At the the study of a defect (r2SCAN, against HSE06's band edges, with one trapped carrier's self-interaction removed) level, Cs on Ba's site in BaGa(BO3)F2 (space group P63/m) shows a formation energy of the defect with the Fermi level at mid-gap, under growth conditions that favour it of 0.10 eV.